ordered MnSi0.5Ge0.5 (space group P2_1, No. 4) / PBEsol / average volume per atom: 12 Å³/atom
Heusler ZrCo2Al / PBEsol+DMFT / long-time d-shell moment in the paramagnet (maximum over sites): 0.387 Bohr magnetons / largest instantaneous d-shell magnetic moment: 1.432 Bohr magnetons